Simulation summary

hydroxylated α-cristobalite SiO2(101) (single silanols, 4.9 OH/nm²), reaction O-Ta(NMe2)4* → O-Ta(NMe2)2(NMeCH2)* + HNMe2 (hydrogen transfer between ligands; following O-H* + Ta(NMe2)5 → O-Ta(NMe2)4* + HNMe2; the grafted Ta is bonded to one O of the surface), 1.63 nm² supercell by transition-state theory on RPBE//r²SCAN+rVV10 (remark: not checked against measurements; a lower path may exist) → log10 of the barrier-crossing rate constant (k in s⁻¹) at 100 °C -5.0, log10 of the barrier-crossing rate constant (k in s⁻¹) at 200 °C -1.2, log10 of the barrier-crossing rate constant (k in s⁻¹) at 300 °C 1.3, log10 of the barrier-crossing rate constant (k in s⁻¹) at 400 °C 3.0